Simulation summary

We ran r²SCAN+rVV10 on SrCsSb (P4/nmm, #129) and found that its atomic volume is 47.2 Å³ per atom.
When Ba2Cl3F13 (P1) is calculated with r2SCAN, the net magnetic moment μ is 0.00 Bohr magnetons per atom.
When Zr₂SiN₄ (P6₃/mmc, #194) is calculated with r2SCAN, the enthalpy of formation is -1.50 eV atom⁻¹.
When Ti3P-type Nb₃Si is calculated with isotropic Eliashberg theory in PBEsol, the superconducting transition temperature from isotropic Eliashberg theory is 0.3 K. As measured, Nb3Si (P42/n) has a superconducting temperature of 0.3 K (Ti3P type).
When Pd₉MgP₁₂ (P2₁/c, #14) (no spin) is calculated with r²SCAN+rVV10, the atomic volume is 16.2 Å³ per atom.
When Co3AlTiO8 (R-3m) is calculated with HSE06, the net magnetic moment μ is 0.00 Bohr magnetons per atom.
We ran r2SCAN on Ni₂CoB (Pnma, #62) and found that its enthalpy of formation is -0.16 eV atom⁻¹.
We ran r²SCAN+U on MgSc2O4 (P4122) and found that its mass per unit volume is 3.55 g cm⁻³.
When IF₃ (Pnma, #62) is calculated with r²SCAN+rVV10, the mass per unit volume is 4.43 g cm⁻³, the energy above the lowest-energy combination of other phases is 131 meV/atom and the atomization energy per atom is 2.45 eV atom⁻¹.
We ran r2SCAN on Ti₃Na₂N₄ (0001) (P-3m1, #164) and found that its workfunction is 3.68 eV.
We ran r²SCAN+rVV10 on NbOsMg₂K₄O₆F₆ (I4/mmm, #139) and found that its net magnetic moment μ is 0.00 Bohr magnetons per atom.
When TcMnO₃ (R3c, #161) is calculated with r²SCAN+U, the B0 is 206 GPa.
We ran r²SCAN+rVV10 on K2CrSe3 (C2/c) and found that its B0 is 27 GPa.
When NbSn₂Te₆ (P1, #1) is calculated with r²SCAN+rVV10, the atomic volume is 30.2 Å³ per atom.
We ran r2SCAN on Mg2BeO3 (Pmn21) and found that its mass per unit volume is 3.42 g cm⁻³, its energy above the lowest-energy combination of other phases is 48 meV/atom and its atomization energy per atom is 5.55 eV atom⁻¹.
When the (01-15) surface of Pb2Sb2Te3 (R-3m) is calculated with r²SCAN+rVV10, the workfunction is 4.45 eV.